Q: What does transition-state theory on HSE06-D3(BJ)//r2SCAN+rVV10 give for the reaction O-Si(NCO)3* + NH3 → O-Si(NCO)2(NH2)* + HNCO (co-reactant's ligand exchange; following O-H* + Si(NCO)4 → O-Si(NCO)3* + HNCO; the grafted Si is bonded to one O of the surface) on α-cristobalite SiO2(101) with a single-silanol density of 4.9 nm⁻² (A_cell = 1.63 nm²) (remark: r2SCAN+rVV10 missed its lab check on barriers; other bonds change too; the reference surface relaxed to a lower form)?
A: The log10 of the barrier-crossing rate in s⁻¹ per vacant site from the gas phase at 100 °C and 1 Torr is -4.1, the log10 of the barrier-crossing rate in s⁻¹ per vacant site from the gas phase at 200 °C and 1 Torr is -2.9, the log10 of the barrier-crossing rate in s⁻¹ per vacant site from the gas phase at 300 °C and 1 Torr is -2.1, the log10 of the barrier-crossing rate in s⁻¹ per vacant site from the gas phase at 400 °C and 1 Torr is -1.5, the log10 k for the surface reaction of the adsorbed reactant (k in s⁻¹, 100 °C) is -0.7 and the log10 k for the surface reaction of the adsorbed reactant (k in s⁻¹, 200 °C) is 2.3.

Task: estimate the transition-state theory on rev-vdW-DF2//r2SCAN+rVV10 result for the etch step (*N)2(*NH)HfF + HF(g) → (*N)2HfF2···*NH2 (HF adding across the Hf-N back bond (to *NH); Hf in place of the reacting Si atom; the site also has a dative bond to *NH) on (0001) face of beta-Si3N4 carrying 6.0 NH2 and 6.0 NH groups per square nanometer (A_cell = 1.50 nm²) (remark: r2SCAN+rVV10 missed its lab check on barriers).
Answer: log₁₀ of the barrier-crossing rate (s⁻¹ per free site) from the gas phase at 250 °C and 1 Torr 2.7, log₁₀ of the barrier-crossing rate (s⁻¹ per free site) from the gas phase at 600 °C and 1 Torr 2.9, log₁₀ of the surface reaction rate constant k (s⁻¹) from the adsorbed state at 25 °C 0.2, log₁₀ of the surface reaction rate constant k (s⁻¹) from the adsorbed state at 250 °C 5.9 and log₁₀ of the surface reaction rate constant k (s⁻¹) from the adsorbed state at 600 °C 8.9

Task: estimate the transition-state theory on r2SCAN+rVV10 result for the ligand transfer F* + SiHCl(CH3)2 → H* + SiFCl(CH3)2, which hands H to a top Mg atom (originally bonded to 5 F) on (110) facet of MgF2 (1.58 nm² slab cell) (remark: this method missed its lab check on barriers; a lower path may exist; the barrier may be largely the molecule's release from another site; the products lie above the transition state).
Answer: log10 r (r in s⁻¹ per free site) from the gas phase at 1 Torr, 150 °C -7.5, log10 r (r in s⁻¹ per free site) from the gas phase at 1 Torr, 250 °C -6.1, log10 r (r in s⁻¹ per free site) from the gas phase at 1 Torr, 350 °C -5.0, log10 k (k in s⁻¹) at 150 °C, starting from the adsorbed state -6.8, log10 k (k in s⁻¹) at 250 °C, starting from the adsorbed state -3.2 and log10 k (k in s⁻¹) at 350 °C, starting from the adsorbed state -0.8

Task: estimate the transition-state theory on r2SCAN+rVV10 result for the reaction O-AlEt2* + H2O → O-AlEt(OH)* + C2H6 (co-reactant's ligand exchange; following O-H* + AlEt3 → O-AlEt2* + C2H6; the grafted Al is bonded to one O and one OH of the surface) on hydroxylated monoclinic HfO2 (-111) with terminal and bridging OH densities of 2.3 and 2.3 nm⁻² respectively (A_cell = 1.31 nm²) (remark: this method missed its lab check on barriers; a higher saddle may lie on the way; the barrier may be largely the molecule's release from another site).
Answer: log10 of the barrier-crossing rate in s⁻¹ per vacant site from the gas phase at 400 °C and 1 Torr 5.0, log10 k for the surface reaction of the adsorbed reactant (k in s⁻¹, 100 °C) -0.3, log10 k for the surface reaction of the adsorbed reactant (k in s⁻¹, 200 °C) 2.5, log10 k for the surface reaction of the adsorbed reactant (k in s⁻¹, 300 °C) 4.3 and log10 k for the surface reaction of the adsorbed reactant (k in s⁻¹, 400 °C) 5.5

Task: estimate the transition-state theory on rev-vdW-DF2//r2SCAN+rVV10 result for the etch step (*Ge)2(*GeH)Ge(OCH3) + HF(g) → (*Ge)2GeF(OCH3) + *GeH2 (HF breaking the Ge-Ge dimer bond) on H-Ge(100) surface (2×1, 1 H on each dimer atom) (A_cell = 1.28 nm²) (remark: r2SCAN+rVV10 missed its lab check on barriers).
Answer: log₁₀ of the barrier-crossing rate (s⁻¹ per free site) from the gas phase at 25 °C and 1 Torr -9.9, log₁₀ of the barrier-crossing rate (s⁻¹ per free site) from the gas phase at 250 °C and 1 Torr -4.2, log₁₀ of the barrier-crossing rate (s⁻¹ per free site) from the gas phase at 600 °C and 1 Torr -1.1, log₁₀ of the surface reaction rate constant k (s⁻¹) from the adsorbed state at 25 °C -8.9, log₁₀ of the surface reaction rate constant k (s⁻¹) from the adsorbed state at 250 °C 0.5 and log₁₀ of the surface reaction rate constant k (s⁻¹) from the adsorbed state at 600 °C 5.6

Q: What does transition-state theory on HSE06-D3(BJ)//r2SCAN+rVV10 give for the reaction Si2H6(g) → SiH3* + SiH3* (dissociative adsorption; SiH3 goes to the Sb atom and SiH3 to the Al atom) at two bonded surface atoms (bare Al and bare Sb) on clean (110) face of AlSb (in-plane supercell area 1.61 nm²) (remark: r2SCAN+rVV10 missed its lab check on barriers)?
A: The log10 r (r in s⁻¹ per free site), from the gas phase at 1 Torr and 400 °C is -2.5, the log10 r (r in s⁻¹ per free site), from the gas phase at 1 Torr and 550 °C is -1.7, the log10 r (r in s⁻¹ per free site), from the gas phase at 1 Torr and 700 °C is -1.1, the log10 k (s⁻¹) for barrier crossing from the adsorbed state, 400 °C is 2.2, the log10 k (s⁻¹) for barrier crossing from the adsorbed state, 550 °C is 4.1 and the log10 k (s⁻¹) for barrier crossing from the adsorbed state, 700 °C is 5.4.

Q: What does transition-state theory on ωB97M-V//r2SCAN+rVV10 give for the ligand transfer F* + Zn(CH3)2 → CH3* + ZnF(CH3), which hands CH3 to a top Al atom (originally bonded to 4 F and 2 O) on non-crystalline AlOF (1.39 nm² slab cell) (remark: r2SCAN+rVV10 missed its lab check on barriers; a higher saddle may lie on the way; a lower path may exist; one site of one small amorphous model; the barrier may be largely the molecule's release from another site; the products lie above the transition state; the starting site has a lower form)?
A: The log10 r (r in s⁻¹ per free site) from the gas phase at 1 Torr, 150 °C is -5.6, the log10 r (r in s⁻¹ per free site) from the gas phase at 1 Torr, 250 °C is -4.4, the log10 r (r in s⁻¹ per free site) from the gas phase at 1 Torr, 350 °C is -3.6, the log10 k (k in s⁻¹) at 150 °C, starting from the adsorbed state is -1.3, the log10 k (k in s⁻¹) at 250 °C, starting from the adsorbed state is 1.2 and the log10 k (k in s⁻¹) at 350 °C, starting from the adsorbed state is 3.0.

Q: What does transition-state theory on HSE06-D3(BJ)//r2SCAN+rVV10 with a CCSD(T) cluster correction give for the etch step (*Si)3Si(OCH3) + HCl(g) → (*Si)2SiCl(OCH3) + *SiH (HCl breaking the Si-Si back bond) on Si(111), with one H on each top Si atom (1.15 nm² cell) (remark: r2SCAN+rVV10 missed its lab check on barriers)?
A: The log₁₀ of the barrier-crossing rate (s⁻¹ per free site) from the gas phase at 25 °C and 1 Torr is -27.1, the log₁₀ of the barrier-crossing rate (s⁻¹ per free site) from the gas phase at 250 °C and 1 Torr is -14.2, the log₁₀ of the barrier-crossing rate (s⁻¹ per free site) from the gas phase at 600 °C and 1 Torr is -7.2, the log₁₀ of the surface reaction rate constant k (s⁻¹) from the adsorbed state at 25 °C is -21.7, the log₁₀ of the surface reaction rate constant k (s⁻¹) from the adsorbed state at 250 °C is -7.0 and the log₁₀ of the surface reaction rate constant k (s⁻¹) from the adsorbed state at 600 °C is 0.8.

Task: estimate the transition-state theory on ωB97M-V//r2SCAN+rVV10 result for the ligand transfer F* + SiHCl(CH3)2 → H* + SiFCl(CH3)2, which hands H to a top Zr atom (originally bonded to 5 F and 3 O) on F-terminated m-ZrO2(-111) (18.0 F nm⁻²) (1.33 nm² slab cell) (remark: r2SCAN+rVV10 missed its lab check on barriers; the products lie above the transition state; the starting site has a lower form; the surface is metastable, as it has a lower form).
Answer: log10 r (r in s⁻¹ per free site) from the gas phase at 1 Torr, 150 °C -7.2, log10 r (r in s⁻¹ per free site) from the gas phase at 1 Torr, 250 °C -5.9, log10 r (r in s⁻¹ per free site) from the gas phase at 1 Torr, 350 °C -5.0, log10 k (k in s⁻¹) at 150 °C, starting from the adsorbed state -2.0, log10 k (k in s⁻¹) at 250 °C, starting from the adsorbed state 0.5 and log10 k (k in s⁻¹) at 350 °C, starting from the adsorbed state 2.3

Q: What does transition-state theory on HSE06-D3(BJ)//r2SCAN+rVV10 give for the etch step CH2F2(g) → CH2F (on 1 O) + F (on 1 Ge) (CH2F2 breaking its C-F bond) on bare rutile GeO2(110) slab (A_cell = 1.07 nm²) (remark: not checked against measurements; sensitive to the slab's thickness)?
A: The log₁₀ of the barrier-crossing rate (s⁻¹ per free site) from the gas phase at 25 °C and 1 Torr is -12.6, the log₁₀ of the barrier-crossing rate (s⁻¹ per free site) from the gas phase at 250 °C and 1 Torr is -6.8, the log₁₀ of the barrier-crossing rate (s⁻¹ per free site) from the gas phase at 600 °C and 1 Torr is -3.5, the log₁₀ of the surface reaction rate constant k (s⁻¹) from the adsorbed state at 25 °C is -10.7, the log₁₀ of the surface reaction rate constant k (s⁻¹) from the adsorbed state at 250 °C is -0.8 and the log₁₀ of the surface reaction rate constant k (s⁻¹) from the adsorbed state at 600 °C is 4.5.

Task: estimate the transition-state theory on HSE06-D3(BJ)//r2SCAN+rVV10 result for the etch step SF4(g) → F (on 1 Zn) + SF3 (on 1 S and 1 Zn) (SF4 breaking its S-F bond) on adsorbate-free zinc-blende ZnS(110) surface (1.22 nm² slab cell) (remark: not checked against measurements).
Answer: log10 r (r in s⁻¹ per free site) from the gas phase at 1 Torr, 25 °C -14.3, log10 r (r in s⁻¹ per free site) from the gas phase at 1 Torr, 250 °C -7.7, log10 r (r in s⁻¹ per free site) from the gas phase at 1 Torr, 600 °C -3.9, log10 k (k in s⁻¹) at 25 °C, starting from the adsorbed state -12.4, log10 k (k in s⁻¹) at 250 °C, starting from the adsorbed state -1.8 and log10 k (k in s⁻¹) at 600 °C, starting from the adsorbed state 3.9

Task: estimate the transition-state theory on RPBE//r2SCAN+rVV10 result for the reaction Zn(CH3)2(g) → ZnCH3* + CH3* (dissociative adsorption; ZnCH3 goes to the As atom and CH3 to the Ga atom) at two bonded surface atoms (bare Ga and bare As) on clean (111)A surface of GaAs with 2×2 reconstruction (in-plane supercell area 1.66 nm²) (remark: r2SCAN+rVV10 missed its lab check on barriers; a lower path may exist).
Answer: log10 r (r in s⁻¹ per free site), from the gas phase at 1 Torr and 400 °C -3.5, log10 r (r in s⁻¹ per free site), from the gas phase at 1 Torr and 550 °C -2.5 and log10 r (r in s⁻¹ per free site), from the gas phase at 1 Torr and 700 °C -1.8

Task: estimate the transition-state theory on rev-vdW-DF2//r2SCAN+rVV10 result for the etch step SOCl2(g) → 2 Cl (each on 1 W) + SO (on 1 O) (SOCl2 breaking its S-Cl bond) on clean m-WO3(001) (1.08 nm² slab cell) (remark: not checked against measurements).
Answer: log10 r (r in s⁻¹ per free site) from the gas phase at 1 Torr, 25 °C -1.7, log10 r (r in s⁻¹ per free site) from the gas phase at 1 Torr, 250 °C -1.0, log10 r (r in s⁻¹ per free site) from the gas phase at 1 Torr, 600 °C -0.4, log10 k (k in s⁻¹) at 25 °C, starting from the adsorbed state 2.6, log10 k (k in s⁻¹) at 250 °C, starting from the adsorbed state 6.5 and log10 k (k in s⁻¹) at 600 °C, starting from the adsorbed state 8.7

Q: What does transition-state theory on r2SCAN+rVV10 give for the reaction H2O(g) → OH* + H* (dissociative adsorption; OH goes to the In atom and H to the As atom) at two bonded surface atoms (bare In and bare As) on clean (110) face of InAs (in-plane supercell area 1.57 nm²) (remark: this method missed its lab check on barriers)?
A: The log10 r (r in s⁻¹ per free site), from the gas phase at 1 Torr and 400 °C is -1.9, the log10 r (r in s⁻¹ per free site), from the gas phase at 1 Torr and 550 °C is -1.0, the log10 r (r in s⁻¹ per free site), from the gas phase at 1 Torr and 700 °C is -0.3, the log10 k (s⁻¹) for barrier crossing from the adsorbed state, 400 °C is 2.2, the log10 k (s⁻¹) for barrier crossing from the adsorbed state, 550 °C is 4.2 and the log10 k (s⁻¹) for barrier crossing from the adsorbed state, 700 °C is 5.5.

Task: estimate the transition-state theory on RPBE//r2SCAN+rVV10 result for the reaction O-Sn(OMe)3* + H2O → O-Sn(OH)(OMe)2* + MeOH (co-reactant's ligand exchange; following O-H* + Sn(OMe)4 → O-Sn(OMe)3* + MeOH; the grafted Sn is bonded to one O and one OH of the surface) on hydroxylated rutile SnO2(110), with 4.7 terminal OH and 4.7 bridging OH per nm² (A_cell = 1.29 nm²) (remark: r2SCAN+rVV10 missed its lab check on barriers; a barrierless path may exist; a lower path may exist; sensitive to the slab's thickness; the starting surface has a lower form).
Answer: log10 of the barrier-crossing rate in s⁻¹ per vacant site from the gas phase at 200 °C and 1 Torr -0.4, log10 of the barrier-crossing rate in s⁻¹ per vacant site from the gas phase at 300 °C and 1 Torr 0.0, log10 of the barrier-crossing rate in s⁻¹ per vacant site from the gas phase at 400 °C and 1 Torr 0.3, log10 k for the surface reaction of the adsorbed reactant (k in s⁻¹, 100 °C) 7.6, log10 k for the surface reaction of the adsorbed reactant (k in s⁻¹, 200 °C) 8.7 and log10 k for the surface reaction of the adsorbed reactant (k in s⁻¹, 300 °C) 9.5

Q: What does transition-state theory on RPBE//r2SCAN+rVV10 give for the etch step HF(g) → F (on 1 Ga) + H (on 1 Sb) (HF splitting its H-F bond, starting over Ga and Sb) on GaSb(110) (clean surface) (A_cell = 1.58 nm²) (remark: not checked against measurements)?
A: The log₁₀ of the barrier-crossing rate (s⁻¹ per free site) from the gas phase at 25 °C and 1 Torr is -1.4, the log₁₀ of the barrier-crossing rate (s⁻¹ per free site) from the gas phase at 250 °C and 1 Torr is 0.4, the log₁₀ of the barrier-crossing rate (s⁻¹ per free site) from the gas phase at 600 °C and 1 Torr is 1.5 and the log₁₀ of the surface reaction rate constant k (s⁻¹) from the adsorbed state at 25 °C is 5.4.

Task: estimate the transition-state theory on RPBE//r2SCAN+rVV10 result for the etch step *Ga + *AsH2 + HCl(g) → *Ga-Cl + AsH3(g) (HCl turning AsH2 into AsH3, with its Cl going to Ga; once the site has reacted with 2 HCl) on In0.5Ga0.5As(110) (clean surface) (A_cell = 1.46 nm²) (remark: not checked against measurements; a barrierless path may exist; a lower path may exist; the alloy is an ordered stand-in).
Answer: log₁₀ of the barrier-crossing rate (s⁻¹ per free site) from the gas phase at 25 °C and 1 Torr -5.0, log₁₀ of the barrier-crossing rate (s⁻¹ per free site) from the gas phase at 250 °C and 1 Torr -1.5 and log₁₀ of the barrier-crossing rate (s⁻¹ per free site) from the gas phase at 600 °C and 1 Torr 0.5

Task: estimate the transition-state theory on r2SCAN+rVV10 result for the ligand transfer F* + AlCl(CH3)2 → CH3* + AlFCl(CH3), which hands CH3 to a top Ti atom (originally bonded to 4 O and 2 F) on fluorinated anatase TiO2(101) at 10.3 F/nm² (1.16 nm² slab cell) (remark: this method missed its lab check on barriers; a higher saddle may lie on the way; the path was followed in a higher electronic state; the products lie above the transition state).
Answer: log10 r (r in s⁻¹ per free site) from the gas phase at 1 Torr, 150 °C 0.3, log10 r (r in s⁻¹ per free site) from the gas phase at 1 Torr, 250 °C 0.1 and log10 r (r in s⁻¹ per free site) from the gas phase at 1 Torr, 350 °C -0.1

Q: What does transition-state theory on r2SCAN+rVV10 give for the etch step SF6(g) → 2 F (each on 1 In) + SF4 (near the surface, with no covalent bond to it) (SF6 breaking its S-F bond) on unpassivated InP(110) surface (1.47 nm² slab cell) (remark: not checked against measurements; a spin crossing wasn't calculated)?
A: The log10 r (r in s⁻¹ per free site) from the gas phase at 1 Torr, 25 °C is -6.7, the log10 r (r in s⁻¹ per free site) from the gas phase at 1 Torr, 250 °C is -2.0, the log10 r (r in s⁻¹ per free site) from the gas phase at 1 Torr, 600 °C is 0.7, the log10 k (k in s⁻¹) at 25 °C, starting from the adsorbed state is -0.9, the log10 k (k in s⁻¹) at 250 °C, starting from the adsorbed state is 5.5 and the log10 k (k in s⁻¹) at 600 °C, starting from the adsorbed state is 9.0.

Task: estimate the transition-state theory on HSE06-D3(BJ)//r2SCAN+rVV10 result for the reaction Si-H* + InMe3 → Si-InMe2* + CH4 (ligand exchange on a hydrogen-ended surface) on H/Si0.5Ge0.5(100)-(2×1) with 1 H on every dimer atom (in-plane supercell area 1.22 nm²) (remark: not checked against measurements; one random arrangement of the alloy).
Answer: log10 r (r in s⁻¹ per free site), from the gas phase at 1 Torr and 100 °C -6.5, log10 r (r in s⁻¹ per free site), from the gas phase at 1 Torr and 200 °C -5.1, log10 r (r in s⁻¹ per free site), from the gas phase at 1 Torr and 300 °C -4.2, log10 r (r in s⁻¹ per free site), from the gas phase at 1 Torr and 400 °C -3.6, log10 k (s⁻¹) for barrier crossing from the adsorbed state, 100 °C -1.8 and log10 k (s⁻¹) for barrier crossing from the adsorbed state, 200 °C 1.2

Q: What does transition-state theory on HSE06-D3(BJ)//r2SCAN+rVV10 give for the reaction Si2H6(g) → SiH3* + SiH3* (dissociative adsorption) at the two atoms of one dimer (bare As and bare As) on clean AlAs(001)-c(4×4)β surface (central dimer of the block, 1.28 nm² supercell) (remark: r2SCAN+rVV10 missed its lab check on barriers)?
A: The log10 of the barrier-crossing rate in s⁻¹ per vacant site from the gas phase at 400 °C and 1 Torr is -7.4, the log10 of the barrier-crossing rate in s⁻¹ per vacant site from the gas phase at 550 °C and 1 Torr is -5.6, the log10 of the barrier-crossing rate in s⁻¹ per vacant site from the gas phase at 700 °C and 1 Torr is -4.3, the log10 k for the surface reaction of the adsorbed reactant (k in s⁻¹, 400 °C) is -1.3, the log10 k for the surface reaction of the adsorbed reactant (k in s⁻¹, 550 °C) is 1.1 and the log10 k for the surface reaction of the adsorbed reactant (k in s⁻¹, 700 °C) is 2.8.

Task: estimate the transition-state theory on HSE06-D3(BJ)//r2SCAN+rVV10 result for the reaction SiCl2(g) + CH3* → CH2(SiHCl2)* (insertion in a surface bond) at a surface Si atom on otherwise H-saturated 3C-SiC(001)-2×1 slab (neighbouring Si atom carrying H, lateral cell area 1.52 nm²) (remark: not checked against measurements).
Answer: log10 r (r in s⁻¹ per free site), from the gas phase at 1 Torr and 1100 °C -3.5, log10 r (r in s⁻¹ per free site), from the gas phase at 1 Torr and 1350 °C -2.6, log10 r (r in s⁻¹ per free site), from the gas phase at 1 Torr and 1600 °C -1.9, log10 k (s⁻¹) for barrier crossing from the adsorbed state, 1100 °C 5.2, log10 k (s⁻¹) for barrier crossing from the adsorbed state, 1350 °C 6.4 and log10 k (s⁻¹) for barrier crossing from the adsorbed state, 1600 °C 7.2

Task: estimate the transition-state theory on rev-vdW-DF2//r2SCAN+rVV10 result for the reaction O-H* + SbCl3 → O-SbCl2* + HCl (first ligand exchange) on α-phase Al2O3(0001) surface after hydroxylation, with an areal density of bridging OH of 15.3 nm⁻² (in-plane supercell area 1.37 nm²) (remark: r2SCAN+rVV10 missed its lab check on barriers; a higher saddle may lie on the way).
Answer: log10 r (r in s⁻¹ per free site), from the gas phase at 1 Torr and 100 °C 2.8, log10 r (r in s⁻¹ per free site), from the gas phase at 1 Torr and 200 °C 2.4, log10 r (r in s⁻¹ per free site), from the gas phase at 1 Torr and 300 °C 2.2, log10 r (r in s⁻¹ per free site), from the gas phase at 1 Torr and 400 °C 2.1, log10 k (s⁻¹) for barrier crossing from the adsorbed state, 100 °C 3.2 and log10 k (s⁻¹) for barrier crossing from the adsorbed state, 200 °C 5.2